Pt<sub>3</sub>AgCu<sub>2</sub>Al<sub>2</sub> (No. 47), neutral Cu antisite on the Al site, pure-element reservoirs, 32-atom supercell
functional: r2SCAN+D3(BJ)+SOC
remark: doubtful: it includes the strain energy of another functional's geometry
E<sub>f</sub>: 1.4 eV